Calculations on Ni incorporated on the Sn sublattice in cassiterite (SnO2) (charge +1, spin 1/2, about C2v symmetry, nucleus: Sn with 6 O at 2.05 to 2.09 Å, 3.63 Å from the atom with the most spin, mean of 2 alike) with DD-PBE0 on HSE06 geometries (remark: the isotropic part lacks core polarization) yield an isotropic ¹¹⁹Sn hyperfine coupling constant A_iso of 22.0 MHz and an anisotropic ¹¹⁹Sn hyperfine coupling constant b (A∥ = a + 2b) of -0.38 MHz.